compound; case; theory; remark; impurity segregation energy with respect to a substitutional lattice site in bulk RuAl (negative if bound) [eV]
substitutional Si at the Al site of the Σ5 (310)[001] symmetric tilt grain boundary in CsCl-type RuAl; substitutional at an Al site 3.2 Å from the GB plane, one solute per 0.84 nm²; DFT (r2SCAN); not checked against measurements; 0.29